deposition of solid Mo from gaseous Mo(CH2CHCHCH2)3 and HCHO by Mo(CH2CHCHCH2)3 + 6 HCHO → Mo + 6 C2H2 + 6 CO + 9 H2, with all other species gaseous by rev-vdW-DF2 (remark: this method missed its lab check, putting depositions too far uphill) → electronic reaction energy 15.59 eV, reaction free energy with each gas at 1 bar (200 °C) 3.90 eV, reaction free energy with each gas at 1 bar (300 °C) 1.90 eV, reaction free energy with each gas at 1 bar (400 °C) -0.12 eV
the reaction RuO4(g) + 4 CH3CH2OH(g) → Ru(s) + 4 CH3CHO(g) + 4 H2O(g) by RPBE//rev-vdW-DF2 (remark: this method missed its lab check, putting depositions too far uphill) → electronic reaction energy -2.89 eV, reaction free energy with each gas at 1 bar (200 °C) -5.56 eV, reaction free energy with each gas at 1 bar (300 °C) -6.05 eV, reaction free energy with each gas at 1 bar (400 °C) -6.54 eV
reaction Rh(acac)3(g) + 57/4 O2(g) → Rh(s) + 9 CO2(g) + 6 CO(g) + 21/2 H2O(g), acac: acetylacetonate by rev-vdW-DF2 (remark: this method missed its lab check, putting depositions too far uphill) → electronic reaction energy -51.48 eV, reaction free energy with each gas at 1 bar (200 °C) -59.01 eV, reaction free energy with each gas at 1 bar (300 °C) -60.52 eV, reaction free energy with each gas at 1 bar (400 °C) -62.03 eV